Formula; Space group; Functional; Absorption cross section per unit volume of a small sphere in water from 400 to 700 nm [μm²/μm³]; Absorption cross section per unit volume of a small sphere in water from 700 to 1350 nm [μm²/μm³]
TaCrIr2; P4/mmm; DFT-r2SCAN; 7.3; 3.8